DFT results

When the band of the O-H stretch of hydrogen-bonded OH bonded to Si (the higher in wavenumber of 2 such; 2 modes per cell) at the reacting site after the step O-SiHCl2* + H2O → O-SiHCl(OH)* + HCl (earlier: SiHCl3 binds at O-H and loses Cl as HCl) on a-SiO$_{2}$ (4.1 OH/nm²) (1.5 nm² surface cell) is calculated with PBEsol (remark: such values missed their lab check in r2SCAN+rVV10; one small patch, and a learned potential made the glass; the product may have lower forms), the harmonic wavenumber (intensity-weighted mean) is 3170 cm-1.

We ran r2SCAN+rVV10 on a top Hf atom (originally bonded to 6 O) carrying 1 tfac (the surface has 1 H on its O atoms; tfac = trifluoroacetylacetonate) on bare monoclinic HfO2(-111) (1.31 nm² cell) and found that its Bader charge of the Hf atom is 2.78 e, its total Bader charge of the ligands is -0.77 e, its outward displacement of the Hf atom is 0.08 Å, its length of the Hf atom's shortest bond to the surface is 2.09 Å and its number of the Hf atom's remaining bonds to the surface is 6.

We ran TASK on r2SCAN geometries on the P63mc phase of ZnO incorporating 1.2×10²¹ Hf atoms per cm³ in place of 2.78% of its Zn atoms (periodic charge-neutral doping, pristine r2SCAN lattice constants, SOC not included) (remark: not checked against measurements) and found that its Fermi level above the conduction band edge (undoped host with as many electrons in rigid bands) is 1.615 eV and its density of states at the Fermi level (undoped host with as many electrons in rigid bands) is 3e+21 per eV per cm³.

When Al(C$_{2}$H$_{5}$)F$_{2}$* dissociation to AlF$_{2}$* + C$_{2}$H$_{5}$* on Al$_{3}$Ta(110)-Al is calculated with RPBE//rev-vdW-DF2 (remark: this method puts whole depositions too far uphill), the reaction energy (each species adsorbed separately) is 0.68 eV.